Simulation summary

[WC+SOC] HfS2, sheet: electron effective mass = 0.40 mₑ
[AM05] CO6Si2 (C222): electron effective mass = 0.55 mₑ
[DFT-PBE] HfO6Sr2Ti (Pmm2): electron effective mass = 2.17 mₑ
[DFT-PBE] Y2HfGeO7 (Cm), at 7.5 GPa: electron effective mass = 0.59 mₑ
[DFT-r2SCAN] HfSSe, two-dimensional structure, uniaxially strained by +0.8% along a shortest lattice vector (remark: doubtful): electron effective mass = 0.39 mₑ
[DFT-PBEsol] CrO4V-III (remark: not the ground state): electron effective mass = 0.96 mₑ
[DFT-r2SCAN] Cd3Zn2S3Se2 (Cm): electron effective mass = 0.14 mₑ
[r2SCAN+D3(BJ)] MoS2Se2W (Cm), -1.5% biaxial strain parallel to (100) (remark: doubtful): electron effective mass = 0.58 mₑ